Computed values

r2SCAN+rVV10 gives a surface Ti atom (bonded to 2 N, and to 3 O of the adsorbate; 1.4 Å above the adsorbate-free surface's top heavy atom) beside reacted O3 (split into HO2 (with H from the slab, on Ti) and O (on Ti)) on fully NH-covered TiN(111), with NH on the N sites that continue the bulk lattice (surface coverage 1.08 nm⁻²) (remark: an idealized termination; other products may be lower) a min. Ti-N bond distance of 2.04 angstrom, a length of the longest titanium–nitrogen bond of 2.12 angstrom, a shortest Ti–O bond length to the adsorbate of 1.66 angstrom and a longest Ti–O bond length to the adsorbate of 2.10 angstrom.